Calculated properties

alpha-Al2O3 in R-3c, C on Al's site next to a vacancy of O, charge 0, spin 1/2, about C1 symmetry, nucleus: Al with 5 O at 1.85 to 2.00 Å and 1 C at 2.23 Å, 2.23 Å from the atom with the most spin by r2SCAN on HSE06 geometries (remark: this charge is never the stable one; the sign means little, as η is near 1) -> quadrupole coupling eQVzz/h of ²⁷Al -3.86 MHz